DFT results

rev-vdW-DF2 gives SiHCl3 adsorbed on the PF3-precovered (2.6 nm⁻²), Ni/Si-terminated NiSi(111) surface (cell cross-section 1.16 nm^2) a d_max(Cl-Si) within the adsorbate of 2.06 Å and a Si-H bond length of the adsorbed species of 1.48 Å.